DFT results

r2SCAN + Boltzmann transport run on Pd5ZnP (P4/mmm) (remark: this method missed its lab check) finished: a-axis phonon-limited resistivity at 673 K = 31.7 μΩ cm, phonon-limited electrical resistivity along c at 673 K = 25.9 μΩ cm, phonon-limited electrical resistivity at 673 K, averaged over directions = 29.5 μΩ cm
r2SCAN + Boltzmann transport run on beta-ZrSi (remark: this method missed its lab check) finished: a-axis phonon-limited resistivity at 673 K = 37.1 μΩ cm, ρ_b(673 K), phonon-limited = 35.8 μΩ cm, phonon-limited electrical resistivity along c at 673 K = 28.1 μΩ cm, phonon-limited electrical resistivity at 673 K, averaged over directions = 33.2 μΩ cm
r2SCAN + Boltzmann transport run on Re2C (P63/mmc) (remark: this method missed its lab check) finished: a-axis phonon-limited resistivity at 673 K = 29.2 μΩ cm, phonon-limited electrical resistivity along c at 673 K = 12.1 μΩ cm, phonon-limited electrical resistivity at 673 K, averaged over directions = 19.8 μΩ cm
r2SCAN + Boltzmann transport run on Cu2Al3 (P-3m1) (remark: this method missed its lab check) finished: a-axis phonon-limited resistivity at 673 K = 15.3 μΩ cm, phonon-limited electrical resistivity along c at 673 K = 18.9 μΩ cm, phonon-limited electrical resistivity at 673 K, averaged over directions = 16.4 μΩ cm
RPBE + Boltzmann transport run on Pt2Al3 (P-3m1) (remark: the same calculation in r2SCAN missed its lab check) finished: a-axis phonon-limited resistivity at 673 K = 14.2 μΩ cm, phonon-limited electrical resistivity along c at 673 K = 25.4 μΩ cm, phonon-limited electrical resistivity at 673 K, averaged over directions = 16.7 μΩ cm
r2SCAN + Boltzmann transport run on NbRh3 (P63/mmc) (remark: this method missed its lab check) finished: a-axis phonon-limited resistivity at 673 K = 27.2 μΩ cm, phonon-limited electrical resistivity along c at 673 K = 24.9 μΩ cm, phonon-limited electrical resistivity at 673 K, averaged over directions = 26.4 μΩ cm
RPBE + Boltzmann transport run on D022 TaNi3 (I4/mmm) (remark: the same calculation in r2SCAN missed its lab check) finished: a-axis phonon-limited resistivity at 673 K = 22.6 μΩ cm, phonon-limited electrical resistivity along c at 673 K = 32.2 μΩ cm, phonon-limited electrical resistivity at 673 K, averaged over directions = 25.1 μΩ cm
r2SCAN + Boltzmann transport run on Mg2Ni3P (R-3m) (remark: this method missed its lab check) finished: a-axis phonon-limited resistivity at 673 K = 61.1 μΩ cm, phonon-limited electrical resistivity along c at 673 K = 22.5 μΩ cm, phonon-limited electrical resistivity at 673 K, averaged over directions = 38.9 μΩ cm
r2SCAN + Boltzmann transport run on α-NbPd3 (remark: this method missed its lab check) finished: a-axis phonon-limited resistivity at 673 K = 25.8 μΩ cm, phonon-limited electrical resistivity along c at 673 K = 46.7 μΩ cm, phonon-limited electrical resistivity at 673 K, averaged over directions = 30.3 μΩ cm
r2SCAN+SOC + Boltzmann transport run on LaCu2 (P6/mmm) (remark: the same calculation in r2SCAN missed its lab check) finished: a-axis phonon-limited resistivity at 673 K = 39.5 μΩ cm, phonon-limited electrical resistivity along c at 673 K = 65.5 μΩ cm, phonon-limited electrical resistivity at 673 K, averaged over directions = 45.5 μΩ cm
RPBE + Boltzmann transport run on Ta2N (P-3m1) (remark: the same calculation in r2SCAN missed its lab check) finished: a-axis phonon-limited resistivity at 673 K = 53.0 μΩ cm, phonon-limited electrical resistivity along c at 673 K = 31.8 μΩ cm, phonon-limited electrical resistivity at 673 K, averaged over directions = 43.4 μΩ cm
r2SCAN+SOC + Boltzmann transport run on ε-NiIn (remark: the same calculation in r2SCAN missed its lab check) finished: a-axis phonon-limited resistivity at 673 K = 60.8 μΩ cm, phonon-limited electrical resistivity along c at 673 K = 8.65 μΩ cm, phonon-limited electrical resistivity at 673 K, averaged over directions = 20.2 μΩ cm
r2SCAN+SOC + Boltzmann transport run on Rh2Si (Pnma) (remark: the same calculation in r2SCAN missed its lab check; the mean free path is too short for Boltzmann transport to be reliable) finished: a-axis phonon-limited resistivity at 673 K = 140 μΩ cm, ρ_b(673 K), phonon-limited = 152 μΩ cm, phonon-limited electrical resistivity along c at 673 K = 104 μΩ cm, phonon-limited electrical resistivity at 673 K, averaged over directions = 128 μΩ cm
r2SCAN + Boltzmann transport run on Ti5Si3 (P63/mcm) (remark: this method missed its lab check) finished: a-axis phonon-limited resistivity at 673 K = 165 μΩ cm, phonon-limited electrical resistivity along c at 673 K = 78.3 μΩ cm, phonon-limited electrical resistivity at 673 K, averaged over directions = 120 μΩ cm
r2SCAN+SOC + Boltzmann transport run on WAlB MAB phase (remark: the same calculation in r2SCAN missed its lab check) finished: a-axis phonon-limited resistivity at 673 K = 34.4 μΩ cm, ρ_b(673 K), phonon-limited = 174 μΩ cm, phonon-limited electrical resistivity along c at 673 K = 60.3 μΩ cm, phonon-limited electrical resistivity at 673 K, averaged over directions = 58.4 μΩ cm
PBEsol + Boltzmann transport run on FeB-type HfSi (Pnma) (remark: the same calculation in r2SCAN missed its lab check) finished: a-axis phonon-limited resistivity at 673 K = 45.1 μΩ cm, ρ_b(673 K), phonon-limited = 44.0 μΩ cm, phonon-limited electrical resistivity along c at 673 K = 43.0 μΩ cm, phonon-limited electrical resistivity at 673 K, averaged over directions = 44.0 μΩ cm
PBEsol + Boltzmann transport run on Nb2SnC MAX phase (P6_3/mmc) (remark: the same calculation in r2SCAN missed its lab check) finished: a-axis phonon-limited resistivity at 673 K = 30.5 μΩ cm, phonon-limited electrical resistivity along c at 673 K = 64.9 μΩ cm, phonon-limited electrical resistivity at 673 K, averaged over directions = 37.1 μΩ cm
r2SCAN + Boltzmann transport run on LuNi2Ge2 (I4/mmm) (remark: this method missed its lab check) finished: a-axis phonon-limited resistivity at 673 K = 67.5 μΩ cm, phonon-limited electrical resistivity along c at 673 K = 34.5 μΩ cm, phonon-limited electrical resistivity at 673 K, averaged over directions = 51.2 μΩ cm
r2SCAN + Boltzmann transport run on delta-Ni3Sb, a < b setting (remark: this method missed its lab check) finished: a-axis phonon-limited resistivity at 673 K = 21.0 μΩ cm, ρ_b(673 K), phonon-limited = 35.0 μΩ cm, phonon-limited electrical resistivity along c at 673 K = 27.4 μΩ cm, phonon-limited electrical resistivity at 673 K, averaged over directions = 26.6 μΩ cm
RPBE + Boltzmann transport run on h-Al2Ti, a < b setting (remark: the same calculation in r2SCAN missed its lab check) finished: a-axis phonon-limited resistivity at 673 K = 36.9 μΩ cm, ρ_b(673 K), phonon-limited = 52.4 μΩ cm, phonon-limited electrical resistivity along c at 673 K = 62.1 μΩ cm, phonon-limited electrical resistivity at 673 K, averaged over directions = 48.1 μΩ cm
PBEsol + Boltzmann transport run on Au3In (Pmmn), a < b setting (remark: the same calculation in r2SCAN missed its lab check) finished: a-axis phonon-limited resistivity at 673 K = 16.9 μΩ cm, ρ_b(673 K), phonon-limited = 23.5 μΩ cm, phonon-limited electrical resistivity along c at 673 K = 24.4 μΩ cm, phonon-limited electrical resistivity at 673 K, averaged over directions = 21.0 μΩ cm
RPBE + Boltzmann transport run on Ca2MgPt2 (Immm) (remark: the same calculation in r2SCAN missed its lab check) finished: a-axis phonon-limited resistivity at 673 K = 18.8 μΩ cm, ρ_b(673 K), phonon-limited = 17.7 μΩ cm, phonon-limited electrical resistivity along c at 673 K = 27.9 μΩ cm, phonon-limited electrical resistivity at 673 K, averaged over directions = 20.6 μΩ cm
RPBE + Boltzmann transport run on NiAs-type CuSn (remark: the same calculation in r2SCAN missed its lab check) finished: a-axis phonon-limited resistivity at 673 K = 14.9 μΩ cm, phonon-limited electrical resistivity along c at 673 K = 20.2 μΩ cm, phonon-limited electrical resistivity at 673 K, averaged over directions = 16.3 μΩ cm
PBEsol + Boltzmann transport run on tetragonal WSi2 (remark: the same calculation in r2SCAN missed its lab check) finished: a-axis phonon-limited resistivity at 673 K = 33.7 μΩ cm, phonon-limited electrical resistivity along c at 673 K = 22.3 μΩ cm, phonon-limited electrical resistivity at 673 K, averaged over directions = 28.8 μΩ cm